Computed values

[mBEEF] Ni5 Pd1 Se4 Te4 (No. 44) (remark: doubtful: it includes the strain energy of another functional's geometry): alloy formation enthalpy from the F-43m parent compounds PdNi5Se8 and PdNi5Te8 = 21.12 meV atom⁻¹